Computed values

PBEsol gives GeSi₂N₄ in No. 6 (under uniaxial strain of +0.8% in the [100] direction) a distance from N to its farthest first-shell neighbor of 1.840 Å.